TaSiC2 (P3m1, trigonal), +2.4% biaxial strain in the (0001) plane, other dimensions held by AM05 -> near-Fermi-level density of states (DOS, window half-width ≈ 0.4 eV) 0.281 states/eV per atom
VLi2O3 (Cc, monoclinic), spins alternating (100) planes by DFT-r2SCAN -> highest spin moment of any atom 0.767 μ_B
Al2GaScAs4 (P4/mmm, tetragonal) by DFT-r2SCAN -> near-Fermi-level density of states (DOS, window half-width ≈ 0.2 eV) 0.297 states/eV per atom
hexagonal BN, +1.6% uniaxial strain along [1-100], other dimensions held by rev-vdW-DF2 -> electron band mass 0.52 m_0
Bi2Te3, two-dimensional crystal, +2% uniaxial strain along a shortest lattice vector by DFT-PBEsol -> strain energy 2.006 meV atom⁻¹, 2D uniaxial stress σ (positive in tension) 0.991 N/m
Hg2Pb2S3Se (R3m, rhombohedral) by MACE-MPA-0 (machine-learned potential) (remark: without LO-TO splitting) -> highest Γ-point phonon frequency 229 cm-1
Ga2In2SeTe3 (Fmm2, orthorhombic) by r2SCAN+rVV10 (remark: doubtful: so small a gap may close between the k-points) -> calculated bandgap 0.0 eV
ordered WS0.5Se1.5 (P3m1, trigonal) by PBE+D3(BJ) -> calculated bandgap 0.8 eV